Simulation summary

Crystal  Symmetry  Case  Theory  abs. coeff. (589 nm) [per μm]  Maximum theoretical power conversion efficiency (PCE) of a solar absorber layer 500 nm thick [%]  Independent-particle electronic dielectric constant  V-number
triclinic B1 Ca6 H3 Mn8 Na2 O45 Si15  P1, No. 1  gap: HSE06, wavelength: 589, thickness: 500  r²SCAN+U with independent particles and HSE06's gap  0.00  0.0  2.88  55.3